Computed values

Formula; Symmetry; Case; Method; Remark; Result
bixbyite In₂O₃; Ia3̄; Feᵢ center, at the chemical-potential limit giving the lowest formation energy, Δμ(Fe) = 0 eV (elemental reference); r2SCAN with HSE06 band edges; "a lower state may be missing; an unsure finite-size correction; not checked against measurements"; "ΔE_f(q = +4) with the Fermi energy at the VBM -4.76 eV; ΔE_f(q = +3) with the Fermi energy at the VBM -4.47 eV; formation energy with the Fermi level at midgap -0.56 eV"
B-O₅Ta₂; -; Si_Ta center, under the most favourable growth conditions for the dopant, Δμ_Si = -6.86 eV and Δμ_Ta = -8.07 eV relative to the elemental phases; r2SCAN with HSE06 band edges; not checked against measurements; "ΔE_f(q = +3) with the Fermi energy at the VBM -1.19 eV; ΔE_f(q = +2) with the Fermi energy at the VBM 0.86 eV; ΔE_f(q = +1) with the Fermi energy at the VBM 2.38 eV; ΔE_f(q = -1) with the Fermi energy at the VBM 4.49 eV; formation energy with the Fermi level at midgap 2.12 eV"